First-principles data

[B3LYP-D4/C-PCM] the second intermediate in the aqueous cleavage of the Si-O bond of Si(OH)2(O⁻)-OSiH3 (a cluster model of SiO2 in an alkali) by water (helped by H3PO4), 3 further explicit waters, etchant at 1 mol/L, associative path; at this point: adduct: Si-O distance (bond to the leaving group) = 1.799 Å
[ωB97X-D3(BJ)] transition state of the gas-phase reaction Hf(CH3O)(MeCp)2(CH3) + Si(NH2)4 → Hf(MeCp)2(CH3)(NH2) + Si(NH2)3(OCH3), singlet path, step 1 of 2; second reactant: a molecular model of an amino group; surface modeled: silicon nitride: Si-O distance (bond that the reaction forms) = 2.48 Å, Si-O Mayer bond order (bond that the reaction forms) = 0.11
[B3LYP-D4/C-PCM] intermediate in the aqueous cleavage of the Si-O bond of SiF-O at a corner of the cage Si4O6, whose other corners bear H (a cluster model of SiO2) by HF, 3 further explicit waters, etchant at 1 mol/L, associative path; at this point: adduct: Si-O distance (bond to the leaving group) = 1.692 Å
[ωB97X-D3(BJ)] TS for the gas-phase reaction of Si(OCH3)3(CH2CH2CH3) with Si(NH2)4 to give Si(NH2)(OCH3)2(CH2CH2CH3) and Si(NH2)3(OCH3), singlet path, step 1 of 2; second reactant: a molecular model of an amino group; surface modeled: silicon nitride: Si-O distance (bond that the reaction forms) = 2.18 Å, Si-O Mayer bond order (bond that the reaction forms) = 0.30
[B3LYP-D4/C-PCM] intermediate formed during Si–O scission of the SiO2 model cluster Si(OSiH3)2Cl-OSiH3 by aqueous H3PO4, 3 further explicit waters, etchant at 1 mol/L, associative path; at this point: adduct: Si-O distance (bond to the leaving group) = 1.654 Å
[B3LYP-D4/C-PCM] second transition state in the aqueous cleavage of the Si-O bond of Si(OSiH3)F2-OSiH3 (a cluster model of SiO2) by acid hydrolysis with H3O⁺, 3 further explicit waters, etchant at 1 mol/L, associative path; at this point: H transfer: Si-O distance (bond to the leaving group) = 1.794 Å, magnitude of the imaginary frequency = 468 cm-1
[B3LYP-D4/C-PCM] third transition state in the aqueous cleavage of the Si-O bond of Si(OH)F2-OSi(OH)3 (a cluster model of SiO2) by water, 3 further explicit waters, in pure water, associative path; at this point: H transfer: Si-O distance (bond to the leaving group) = 1.821 Å, magnitude of the imaginary frequency = 526 cm-1
[B3LYP-D4/C-PCM] intermediate in the aqueous cleavage of the Si-O bond of Si(OH)F2-OSiH3 (a cluster model of SiO2) by water (helped by NH3), 3 further explicit waters, etchant at 1 mol/L, associative path; at this point: adduct: Si-O distance (bond to the leaving group) = 1.662 Å
[B3LYP-D4/C-PCM] the third intermediate in the aqueous cleavage of the Si-O bond of SiF3-OGe(OH)3 (a cluster model of SiGe's oxide) by HF with H3O⁺, 3 further explicit waters, etchant at 1 mol/L, its parts already together, associative path; at this point: adduct: Si-O distance (bond to the leaving group) = 1.882 Å
[B3LYP-D4/C-PCM] third transition state in the aqueous cleavage of the Si-O bond of Si(NH2)2(OH)-OSiH3 (a cluster model of silicon oxynitride) by water, 3 further explicit waters, in pure water, associative path; at this point: Si-O forms and H transfer: Si-O distance (bond to the leaving group) = 1.676 Å, magnitude of the imaginary frequency = 131 cm-1, Si-O distance (forming bond) = 2.429 Å, angle between the forming bond and the bond to the leaving group = 175 degrees
[B3LYP-D4/C-PCM] first intermediate in the aqueous cleavage of the Si-O bond of Si(NH2)3-OSiH3 (a cluster model of silicon oxynitride) by water (helped by H3PO4), 3 further explicit waters, etchant at 1 mol/L, associative path; at this point: adduct: Si-O distance (bond to the leaving group) = 1.684 Å
[B3LYP-D4/C-PCM] second transition state in the aqueous cleavage of the Si-O bond of Si(OH)2F-OSiH3 (a cluster model of SiO2) by acid hydrolysis with H3O⁺, no further explicit waters, etchant at 1 mol/L, associative path; at this point: Si-O breaks: Si-O distance (bond to the leaving group) = 3.013 Å, magnitude of the imaginary frequency = 61 cm-1
[B3LYP-D4/C-PCM] first intermediate in the aqueous cleavage of the Si-O bond of SiF3-OAs(OH)2 (a cluster model of arsenic-doped oxide) by acid hydrolysis with H3O⁺, 3 further explicit waters, etchant at 1 mol/L, associative path; at this point: adduct: Si-O distance (bond to the leaving group) = 1.633 Å
[B3LYP-D4/C-PCM] intermediate in the aqueous cleavage of the Si-O bond of Si(OH)3-OTi(OH)3 (a cluster model of a silicate of Ti) by F⁻, 3 further explicit waters, etchant at 1 mol/L, associative path; at this point: adduct: Si-O distance (bond to the leaving group) = 1.724 Å, Si-F distance (new bond) = 1.755 Å, angle between the new bond and the bond to the leaving group = 180 degrees
[B3LYP-D4/C-PCM] second transition state in the aqueous cleavage of the Si-O bond of Si(OH)3-OH by HF with H3PO4, 3 further explicit waters, etchant at 1 mol/L, its parts already together, associative path; at this point: H transfer: Si-O distance (bond to the leaving group) = 1.806 Å, magnitude of the imaginary frequency = 652 cm-1
[B3LYP-D4/C-PCM] second transition state in the aqueous cleavage of the Si-O bond of Si(OH)3-OH by NH2O⁻, 3 further explicit waters, etchant at 1 mol/L, associative path; at this point: Si-O breaks: Si-O distance (bond to the leaving group) = 2.431 Å, magnitude of the imaginary frequency = 158 cm-1